r2SCAN+rVV10 run on AsN9 (#148) finished: me* = 5.82 m0
DFT-PBEsol run on TiHf3O8 (#166), 8 GPa finished: me* = 2.13 m0
TASK run on PtHfS4 (#1), 3 GPa finished: me* = 0.72 m0
WC run on O3-NaCoO2 (R-3m), +1% uniaxial strain along [1-100] (remark: doubtful) finished: me* = 1.09 m0